Simulation summary

compound	system	method	interatomic distance R(Nb-Cl) of the cleaving bond [Å]	Mayer bond index of the breaking Nb···Cl bond	scissile H–H bond length [Å]	breaking-bond H-H bond order (Mayer)	Nb···H separation in the nascent bond [Å]	Mayer bond order of the forming Nb-H bond
gas-phase TS for protolytic formation of NbH3Cl2 from NbH2Cl3 and H2 with release of HCl	on the singlet surface	ωB97X-D3(BJ)	2.74	0.42	1.30	0.13	1.77	0.79